Computed values

Cu6Si2O7 in C2/m | r²SCAN | average distance from the Cu site to the atoms in its nearest-neighbour shell: 2.066 angstrom
monoclinic CuO | r²SCAN | average distance from the Cu site to the atoms in its nearest-neighbour shell: 1.936 angstrom
SnCu6Sr2 in C2/m | r²SCAN | average distance from the Cu site to the atoms in its nearest-neighbour shell: 2.665 angstrom
BiCu5O5 in C2/m | r²SCAN | average distance from the Cu site to the atoms in its nearest-neighbour shell: 2.162 angstrom
Ti2Cu7 in C2/m | PBEsol | average distance from the Cu site to the atoms in its nearest-neighbour shell: 2.557 angstrom